compound  symmetry  theory  remark  total-energy difference E − E(ordered R3) [meV per atom]
ordered Ga0.5Al1.5O3  No. 148  LDA  doubtful: it includes the strain energy of another functional's geometry  2.896